With optB86b-vdW, we obtain for CdZn3Se2STe in Cm (remark: doubtful: it includes the strain energy of another functional's geometry) an energy relative to the composition-weighted average of CdZn3S3Te and CdZn3Se3Te in their Cm forms of 2.484 meV atom⁻¹.